We ran r2SCAN on an unsupported Ø 0.47 nm nanowire with [001] axial orientation, made of orthorhombic rhodium silicide (RhSi) (space group Pnma, no. 62) (8 atoms/cell, cell formula Rh$_{4}$Si$_{4}$) (remark: partly reconstructed from the ideal cut) and found that its mean relative bond-length change Δd/d$_{0}$ on relaxing the ideal bulk-truncated structure is -5.4 % and its max. NW cross-sectional width (nucleus to nucleus) is 3.4 angstrom.
When an unsupported Ø 0.87 nm nanowire with [2$\bar{1}$$\bar{1}$0] axial orientation, made of hexagonal Co (space group P6$_{3}$/mmc, no. 194) (14 atoms/cell) is calculated with PBEsol, the mean relative bond-length change Δd/d$_{0}$ on relaxing the ideal bulk-truncated structure is -1.5 % and the max. NW cross-sectional width (nucleus to nucleus) is 7.9 angstrom.